Calculations on Fe13Ge3 [Pm-3m] with r²SCAN yield a site moments (Ge) of -0.07 μB.

Calculations on Li3PuAs2 [P-3m1] with r²SCAN yield a site moments (Pu) of 4.88 μB and a site moments (As) of -0.07 μB.

Calculations on BaScGe [P4/nmm] with r²SCAN yield a site moments (Ba) of 0.12 μB, a site moments (Sc) of 0.33 μB and a site moments (Ge) of -0.05 μB.

Calculations on WFe2Ni2 [C2/m] with r²SCAN yield a site moments (W) of -0.48 μB, a site moments (Fe) of 2.67 μB and a site moments (Ni) of 0.37 μB.

With r²SCAN+rVV10, we obtain for NiTe2Se2 [C2/m] a site moments (Ni) of 0.25 μB.

Calculations on Pd4Pt2Ag [R-3m] with r²SCAN yield a site moments (Pt) of 0.29 μB.

With r²SCAN+U, we obtain for Rb2PuCl6 [Cmc21] a site moments (Pu) of 3.86 μB.

Calculations on Ta4FePt [P4/mcc] with r²SCAN yield a site moments (Ta) of -0.08 μB, a site moments (Fe) of 1.38 μB and a site moments (Pt) of -0.03 μB.

With r²SCAN+rVV10, we obtain for Rb5Te2Br2 [Cmce] a site moments (Te) of 0.34 μB.

With r²SCAN, we obtain for Li4Ce3AgSe8 [R-3m] a site moments (Ce) of 0.49 μB.

Calculations on TiMnCo2Rh2Al2 [P-4m2] with r²SCAN yield a site moments (Ti) of -0.38 μB, a site moments (Mn) of 3.51 μB, a site moments (Co) of 1.15 μB and a site moments (Rh) of 0.14 μB.

With r²SCAN, we obtain for V4Mn5Al [P4/mmm] a site moments (Al) of -0.13 μB.